compound	case	theory	remark	vertical level above valence band of 4H-SiC (charge 0 to -1) [eV]	relaxation energy after the vertical transition (charge 0 to -1) [eV]	vertical level above valence band of 4H-SiC (charge -1 to 0) [eV]	relaxation energy after the vertical transition (charge -1 to 0) [eV]	mass-weighted displacement ΔQ between the charge states (0/-1) [amu^½ Å]
C vacancy near the SiO₂/4H-SiC(0001) and (000-1) interfaces	interface 2: SiO₂ on the (000-1) C-polar face of 4H-SiC, site 5.8 Å into the 4H-SiC, 4 Si neighbours	hybrid DFT (HSE06)	one site in one model; a metastable level; this method missed its lab check; includes rebonding	3.32	0.59	1.97	0.76	5.0